formula & space group & system & experimental value & theory & bulk modulus K [GPa] \\
\hline
wulfenite (MoPbO$_4$) & - & - & bulk modulus 72 GPa & LAK & 76 \\
MnLuO$_3$ & #185 & - & - & r2SCAN0 & 188 \\
perovskite CoKF$_3$ & #221 & - & bulk modulus 77.3 GPa (perovskite, 298 K, adiabatic, ultrasonic pulse) & r2SCAN+U & 82 \\
ZnTe & #216 & r2SCAN+rVV10 optimized structure & bulk modulus 51 GPa (zincblende) & RPA & 54 \\